{"formula": "InGaZnO4 (amorphous, low density, 5.53 g/cm³)", "case": "O atom (bonded to 1 In, 2 Ga and 1 Zn; 3.93 Å from the defect) at interstitial H (charge +1; as a hydroxyl; nearest metals Zn at 2.6 Å, In at 2.7 Å, In at 2.8 Å, Ga at 3.2 Å and Ga at 3.2 Å)", "xc": "LAK on r2SCAN geometries", "remark": "such values missed their lab check; a learned potential made the glass; includes a lasting rearrangement of the glass", "¹⁷O C_Q [MHz]": 2.26}